Simulation summary

ML WSe2/ML In2S3 vdW heterostructure (In2S3 in the polar α-In2Se3 phase), 2×2 on √3×√3 cells, rotated by 30°, the polar layer strained to fit, the polar layer's dipole away from WSe2, which lies on its sixfold side
functional: optB86b-vdW
remark: not checked against measurements; rough, as the gap is nearly or fully closed
electrostatic potential offset of the upper vacuum from the lower vacuum: -0.976 V